Calculated properties

Formula & Symmetry & Case & Theory & Remark & Result \\
\hline
aqueous deprotonation reaction [Cr(C$_2$O$_4$)(H$_2$O)$_4$]⁺ → [Cr(C$_2$O$_4$)(OH)(H$_2$O)$_3$] + H⁺ & - & ligand, in any protonation state: oxalate & PBE0-D3(BJ)/SMD//B3LYP-D4 with 12 explicit outer waters & the same calculation in ωB97M-V/SMD missed its lab check; the method's mean absolute error on like measurements is 2.2 log units & acid dissociation constant (pKa) at 25 °C 3.8 \\
bixbyite In$_2$O$_3$ & Ia$\bar{3}$ & molybdenum substitutional on indium next to fluorine in an interstitial position (Mo$_{\mathrm{In}}$–F$_{\mathrm{i}}$), charge 0, spin 1, on the In site with 6 O at a mean 2.19 Å, about C1 symmetry, nucleus: Mo with 6 O at 1.96 to 2.17 Å and 1 F at 2.07 Å, part of the defect and with the most spin & DD-PBE0 on HSE06 geometries & transition-metal guests' couplings missed their lab check; the orbital term is left out, and may be large & isotropic hyperfine coupling constant a$_{iso}$ of ⁹⁵Mo 91.7 MHz; anisotropic ⁹⁵Mo hyperfine constant b (A∥ = a + 2b) -11.2 MHz \\
clean InP(110) & - & etch step *PH2 + *PH → *P + PH3(g) (PH3 forming from PH2 and a neighbouring PH; once the site has reacted with 3 HCl), 1.47 nm² cell & r²SCAN+rVV10 & the reference surface relaxed to a lower form; the saddle covers only a later part of the step & Bader charge of the reacting H atom in the activated complex 0.09 e \\
As on Ga's site near the interface of Al2O3 on cation-terminated In0.5Ga0.5As(001) & - & 3.1 Å into the In0.5Ga0.5As from interface 1, the upper cation-terminated (001) face of In0.5Ga0.5As against Al2O3 & r2SCAN & one site in one model; shallow levels aren't counted & equilibrium defect charge state across the full band gap of In$_{0.5}$Ga$_{0.5}$As 1 e \\
bare Ru(0001) & - & one impact of a neutral 25 eV Kr atom, incident along the normal, on a line that passes 0.77 Å from Ru at the top and 1.30 Å from Ru 2.0 Å below the top, slab at 0 K, depths below the host's highest atom, negative above it & r²SCAN molecular dynamics & one trajectory, not a mean & E$_k$(slab) after 53.8 fs 11.28 eV; E$_k$(slab) after 78 fs 11.52 eV; E$_k$(slab) after 97.4 fs 7.73 eV; E$_k$(slab) after 117.1 fs 5.69 eV; E$_k$(slab) after 155.4 fs 5.60 eV; E$_k$(slab) after 174.5 fs 5.97 eV \\
clean Cu(111) & - & C atom (bonded to 3 H and Si; one of 3 alike) of intact adsorbed trimethyl(pyrrolidino)silane, coverage 0.67 per nm² & r²SCAN ΔSCF on r²SCAN+rVV10 geometries & not checked against measurements & core-level C 1s binding-energy shift (relative to C bonded to 3 H and Si in gaseous SiMe3(NC4H8), after adding the adsorbate-free surface's work function) -0.77 eV; initial-state part of the C 1s shift (relative to C bonded to 3 H and Si in gaseous SiMe3(NC4H8), after adding the adsorbate-free surface's work function) 1.24 eV; final-state (screening) part of the C 1s shift (relative to C bonded to 3 H and Si in gaseous SiMe3(NC4H8), after adding the adsorbate-free surface's work function) -2.01 eV \\
Ga-Zn-O in the amorphous phase (Ga:Zn at. ratio 1:1) & - & O atom (bonded to 2 Ga and 2 Zn; 3.32 Å from the defect) at an O vacancy holding two H (charge +2; as one H on metal and a hydroxyl; the missing O was bonded to 2 Ga and 1 Zn; nearest metals Ga at 1.5 Å, Zn at 2.4 Å, Ga at 2.5 Å, Zn at 3.1 Å and Zn at 3.3 Å) & LAK on r²SCAN geometries & such values missed their lab check; a learned potential made the glass & C_Q(¹⁷O) 2.70 MHz \\
(10$\bar{1}$4) NiCl$_2$ with one additional NiCl$_2$ unit & - & reaction Ni* + Cl* + HI(g) → NiI* + HCl(g) at the added Ni atom (originally bonded to 4 Cl), 1.44 nm² cell & ωB97M-V//r²SCAN+rVV10 & not checked against measurements & reaction energy for uptake of the ligand -0.26 eV \\